Computed values

Formula, System, Theory, Remark, Result
Ni(dmap)2 adsorbed on Ni/Si-terminated NiSi(111) precovered with 10.4 O per nm², "1.54 nm² cell, dmap: 1-dimethylamino-2-propoxide", RPBE//rev-vdW-DF2, the same calculation in rev-vdW-DF2 missed its lab check on clean surfaces; the surface itself rearranges; the layer rearranges into a lower form than its reference; an adsorbed state may be short-lived; the layer has a lower arrangement that the search missed; may include a further rebuilding of the surface, adsorption energy (negative if bound) -1.33 eV
ScCp2Cl adsorbed on Al/Sc-terminated Al3Sc(111) precovered with 10.3 Sc per nm², 2.03 nm² cell, optB88-vdW//rev-vdW-DF2, the same calculation in rev-vdW-DF2 missed its lab check on clean surfaces; the program warned about an electronic state; an adsorbed state may be short-lived; it may split as it lands, adsorption energy (negative if bound) -3.41 eV
Cu(dmap)2 adsorbed on Al-terminated θ-CuAl2(001) precovered with 16.4 H per nm², "1.83 nm² cell, dmap: 1-dimethylamino-2-propoxide", RPBE//rev-vdW-DF2, "the same calculation in rev-vdW-DF2 missed its lab check on clean surfaces; the surface itself rearranges; a bond is so stretched that an adsorbate may be little more than its pieces; the layer rearranges into a higher form than its reference, and a lower one may exist; an adsorbed state may be short-lived; it may split as it lands; may include a further rebuilding of the surface", adsorption energy (negative if bound) -0.65 eV; change in adsorption energy from the clean surface (positive if weaker) 2.00 eV
"NF3 adsorbed on chlorinated m-HfO2(-111) (2.3 nm⁻² terminal Cl, 6.9 nm⁻² bridging Cl)", "coverage 0.76 per nm², intact", HSE06-D3//r2SCAN+rVV10, not checked against measurements, adsorption energy (negative if bound) -0.17 eV
TaF5 adsorbed on Al-terminated Al3Ta(110) precovered with 17.9 Ta per nm², 1.4 nm² cell, rev-vdW-DF2, this method missed its lab check on clean surfaces; an adsorbed state may be short-lived; it may split as it lands, adsorption energy (negative if bound) -4.47 eV; change in adsorption energy from the clean surface (positive if weaker) -2.26 eV
"Al(C2H5)3(ads) on (Al,Co)-terminated CoAl(110) with Cl preadsorbed at 4.4 nm⁻²", 0.91 nm² cell, rev-vdW-DF2, "this method missed its lab check on clean surfaces; the layer rearranges into a higher form than its reference, and a lower one may exist; an adsorbed state may be short-lived; it may split as it lands", adsorption energy (negative if bound) -0.98 eV; change in adsorption energy from the clean surface (positive if weaker) 0.72 eV
Ru(EtCp)2 adsorbed on Al-terminated RuAl(100) precovered with 1.9 CH3CH(CH2)CH3 per nm², 1.61 nm² cell, RPBE//rev-vdW-DF2, the same calculation in rev-vdW-DF2 missed its lab check on clean surfaces, adsorption energy (negative if bound) 0.35 eV; change in adsorption energy from the clean surface (positive if weaker) 0.06 eV
MoF6 adsorbed on Mo(321) with a precoverage of 10.8 NH nm⁻², 1.11 nm² cell, optB88-vdW//rev-vdW-DF2, the same calculation in rev-vdW-DF2 missed its lab check on clean surfaces, adsorption energy (negative if bound) -2.76 eV
"SiHCl3 adsorbed on chlorinated rutile TiO2(110), with 2.6 terminal Cl and 2.6 bridging Cl per nm²", "coverage 0.87 per nm², intact", HSE06-D3//r2SCAN+rVV10, not checked against measurements; depends on the slab's thickness, adsorption energy (negative if bound) -0.87 eV
Ti(N(CH3)2)2Cl2 adsorbed on Si-terminated C54-TiSi2(111) precovered with 5.1 I per nm², 1.36 nm² cell, rev-vdW-DF2, this method missed its lab check on clean surfaces, adsorption energy (negative if bound) -0.62 eV
"NbCl5 adsorbed on H-terminated Si(111), with one H on each top Si atom", "coverage 0.87 per nm², intact", r2SCAN+rVV10, not checked against measurements, adsorption energy (negative if bound) -0.38 eV
Ir(hfac)(CO)2 adsorbed on Ir(211) precovered with 1.1 hfac per nm², "1.82 nm² cell, hfac: hexafluoroacetylacetonate", optB88-vdW//rev-vdW-DF2, the same calculation in rev-vdW-DF2 missed its lab check on clean surfaces, adsorption energy (negative if bound) -3.99 eV
N2H4 adsorbed on Ru(0001) with a precoverage of 2.0 CH2CHCHCH2 nm⁻², 1.02 nm² cell, optB88-vdW//rev-vdW-DF2, the same calculation in rev-vdW-DF2 missed its lab check on clean surfaces, adsorption energy (negative if bound) -1.20 eV; change in adsorption energy from the clean surface (positive if weaker) 0.48 eV
"InMe3 adsorbed on bare Ge(111), with adatoms and rest atoms (2×2)", "coverage 0.60 per nm², intact", r2SCAN+rVV10, "this method missed its lab check; at best metastable, as a reacted form is lower in r2SCAN+rVV10", adsorption energy (negative if bound) -0.95 eV
CH3 adsorbed on Si-terminated NiSi2(111) precovered with 15.6 Ni per nm², 1.15 nm² cell, rev-vdW-DF2, this method missed its lab check on clean surfaces, adsorption energy (negative if bound) -1.81 eV; change in adsorption energy from the clean surface (positive if weaker) 0.89 eV
AcOH adsorbed on the bare InAs(110) surface, "coverage 0.64 per nm², intact", r2SCAN+rVV10, this method missed its lab check, adsorption energy (negative if bound) -1.03 eV
"PtF4 on PtSi(011) (axes b < a < c), Si termination, precovered with 12.7 Pt per nm²", 1.58 nm² cell, rev-vdW-DF2, this method missed its lab check on clean surfaces; the surface itself rearranges; the layer rearranges into a lower form than its reference; an adsorbed state may be short-lived; the layer is metastable, adsorption energy (negative if bound) -3.81 eV; change in adsorption energy from the clean surface (positive if weaker) 1.72 eV
Si2H6 adsorbed on Si-terminated CoSi2(111) precovered with 9.0 Cl per nm², 1.12 nm² cell, optB88-vdW//rev-vdW-DF2, the same calculation in rev-vdW-DF2 missed its lab check on clean surfaces; the surface itself rearranges; may include a further rebuilding of the surface, adsorption energy (negative if bound) -0.37 eV; change in adsorption energy from the clean surface (positive if weaker) 0.06 eV
SiF4* on NbSi2(10-12) (Si-terminated) with 5.2 Cl per nm² pre-adsorbed, 1.53 nm² cell, RPBE//rev-vdW-DF2, the same calculation in rev-vdW-DF2 missed its lab check on clean surfaces, adsorption energy (negative if bound) 0.15 eV; change in adsorption energy from the clean surface (positive if weaker) 0.07 eV
SiH2Cl2 adsorbed on Co/Si-terminated CoSi(100) precovered with 0.6 iPr-dad per nm², "1.56 nm² cell, iPr-dad: 1,4-diisopropyl-1,4-diazabutadiene", r2SCAN+rVV10//rev-vdW-DF2, the same calculation in rev-vdW-DF2 missed its lab check on clean surfaces; the energy of spin polarization is rev-vdW-DF2's; an adsorbed state may be short-lived; the slab's lower magnetic state isn't used, adsorption energy (negative if bound) -2.12 eV
Sn(NMe2)4 adsorbed on bare hexagonal La2O3(0001), "coverage 0.83 per nm², intact", ωB97M-V//r2SCAN+rVV10, not checked against measurements, adsorption energy (negative if bound) -2.42 eV
"InMe3 adsorbed on fluorinated wurtzite ZnO(0001), with 5.6 bridging F per nm²", "coverage 0.92 per nm², intact", RPBE-D3//r2SCAN+rVV10, "not checked against measurements; the slab has an unscreened polarization field; at best metastable, as a reacted form is lower in r2SCAN+rVV10; a bond of the surface opens", adsorption energy (negative if bound) -1.34 eV
AlH(CH3)2 adsorbed on Al-terminated γ-TiAl(110) precovered with 10.2 CH3 per nm², 1.37 nm² cell, rev-vdW-DF2, this method missed its lab check on clean surfaces; the surface itself rearranges; an adsorbed state may be short-lived; it may split as it lands; the layer has a lower arrangement that the search missed; may include a further rebuilding of the surface, adsorption energy (negative if bound) -0.51 eV
CH3 on Al/Rh-terminated RhAl(110) in the presence of preadsorbed Al(CH3) (5.9 × 10¹⁴ cm⁻²), 1.01 nm² cell, RPBE//rev-vdW-DF2, "the same calculation in rev-vdW-DF2 missed its lab check on clean surfaces; the layer rearranges into a higher form than its reference, and a lower one may exist", adsorption energy (negative if bound) -0.41 eV; change in adsorption energy from the clean surface (positive if weaker) 0.94 eV
Mo(N(CH3)2)4 adsorbed on Si-terminated tetragonal MoSi2(112) precovered with 4.8 I per nm², 1.65 nm² cell, rev-vdW-DF2, "this method missed its lab check on clean surfaces; includes a transfer of charge that depends on the cell, and is probably overstated", adsorption energy (negative if bound) -1.59 eV
Al(C2H5)3 on iPr-amd-precovered Al/Ni-terminated NiAl(110) (1.2 iPr-amd/nm²), "1.64 nm² cell, iPr-amd: N,N'-diisopropylacetamidinate", optB88-vdW//rev-vdW-DF2, "the same calculation in rev-vdW-DF2 missed its lab check on clean surfaces; the layer rearranges into a higher form than its reference, and a lower one may exist", adsorption energy (negative if bound) -0.85 eV
RhF6 adsorbed on Rh(111) precovered with 9.9 H per nm², 1.01 nm² cell, r2SCAN+rVV10//rev-vdW-DF2, the same calculation in rev-vdW-DF2 missed its lab check on clean surfaces; the energy of spin polarization is rev-vdW-DF2's; the slab's lower magnetic state isn't used, adsorption energy (negative if bound) -4.51 eV; change in adsorption energy from the clean surface (positive if weaker) 0.22 eV
"SiH3Cl on IrSi(011) (axes b < a < c), Si termination, precovered with 5.1 F per nm²", 1.57 nm² cell, rev-vdW-DF2, this method missed its lab check on clean surfaces; it may split as it lands, adsorption energy (negative if bound) -0.60 eV
Cl2 on hydroxylated β-Ga2O3(010) with 5.8 μ1-OH and 5.8 bridging OH per nm², "coverage 0.73 per nm², intact", HSE06-D3//r2SCAN+rVV10, not checked against measurements, adsorption energy (negative if bound) -0.34 eV
acetic acid adsorbed on β-Si3N4(0001) with 6.0 Cl and 6.0 NH per nm², "coverage 0.67 per nm², intact", RPBE-D3//r2SCAN+rVV10, not checked against measurements, adsorption energy (negative if bound) -0.25 eV
"RuF5 adsorbed on CsCl-type RuSi(110), Ru/Si termination, F precoverage 10.3 nm⁻²", 0.97 nm² cell, RPBE//rev-vdW-DF2, the same calculation in rev-vdW-DF2 missed its lab check on clean surfaces; the surface itself rearranges; the layer rearranges into a lower form than its reference; an adsorbed state may be short-lived; the layer has a lower arrangement that the search missed; the search may have missed a lower arrangement of the layer; may include a further rebuilding of the surface; the layer is metastable, adsorption energy (negative if bound) -1.78 eV
SiH3(NiPr2) adsorbed on a free-standing hexagonal BN monolayer, "coverage 0.74 per nm², intact", HSE06-D3//r2SCAN+rVV10, not checked against measurements, adsorption energy (negative if bound) -0.54 eV